DFT results

At the a mean-field microkinetic model on r²SCAN+rVV10//rev-vdW-DF2 (worse than guessing on published processes) level, thermal ALD of Ru on Ru(0001) from Ru(CH3)Cp(CO)2, then N2O (doses: 10 Pa for 2 s then 100 Pa for 10 s, with 5 s purges) (remark: this model missed its lab check; the model has no sink for the precursor's carbon, so any that stays limits growth; no growth of Ru, with solid C favoured; that may be false, as this functional puts deposition too far uphill) shows a net Ru GPC at 100 °C of 0.00 atoms/nm², a net Ru GPC at 200 °C of 0.00 atoms/nm² and a net Ru GPC at 300 °C of 0.00 atoms/nm².